First-principles data

With HSE06, we obtain for an O vacancy with added F near the interface of SiO2 on the polar faces of 4H-SiC (d = 5.0 Å into a-SiO2 from interface 1, 4H-SiC(0001) Si face / a-SiO2) (remark: one site in one model; not checked against measurements) a binding energy (positive if bound) relative to interstitial F 3.2 Å into the amorphous SiO2 (Fermi level at the VBM of 4H-SiC) of 6.27 eV, a binding energy (positive if bound) relative to interstitial F 3.2 Å into the amorphous SiO2 (Fermi level at mid-gap of 4H-SiC) of 3.30 eV and a binding energy (positive if bound) relative to interstitial F 3.2 Å into the amorphous SiO2 (Fermi level at the CBM of 4H-SiC) of 0.97 eV.